Simulation summary

According to rev-vdW-DF2, SiH3N(CH3)2 adsorbed on Si-terminated MnP-type RhSi(011) (axes b < a < c) precovered with 3.8 CH2CHCH2 per nm² (1.58 nm² surface supercell) (remark: the layer rearranges into a higher form than its reference, and a lower one may exist; an adsorbed state may be short-lived; it may split as it lands; the layer has a lower arrangement that the search missed) has a shortest bond from adsorbate N to surface Si of 1.96 Å, a shortest bond from adsorbate Si to surface Rh of 2.34 Å, a shortest bond from adsorbate Si to surface Si of 2.81 Å, a shortest bond from adsorbate H to surface Rh of 1.65 Å, a C-N bond length within the adsorbate of 1.48 Å and a N-Si bond length within the adsorbate of 1.88 Å.
According to rev-vdW-DF2, SiBrN(CH3)2 adsorbed on Si-terminated C49-TiSi2(021) (axes a < c < b) has a shortest bond from adsorbate N to surface Si of 2.00 Å, a shortest bond from adsorbate Si to surface Si of 2.37 Å, a shortest bond from adsorbate Si to surface Ti of 2.52 Å, a longest C-N bond length within the adsorbate of 1.49 Å, a N-Si bond length within the adsorbate of 1.89 Å and a Si-Br bond length within the adsorbate of 2.28 Å.
At the rev-vdW-DF2 level, SiH3N(CH3)2 adsorbed on Ru/Si-terminated CsCl-type RuSi(110) precovered with 6.2 CO per nm² (0.97 nm² surface supercell) (remark: the surface itself rearranges; an adsorbed state may be short-lived) shows a shortest bond from adsorbate N to surface Si of 2.03 Å, a shortest bond from adsorbate Si to surface Ru of 2.38 Å, a shortest bond from adsorbate Si to surface Si of 2.66 Å, a shortest bond from adsorbate H to surface Ru of 1.69 Å, a C-N bond length within the adsorbate of 1.49 Å and a N-Si bond length within the adsorbate of 1.86 Å.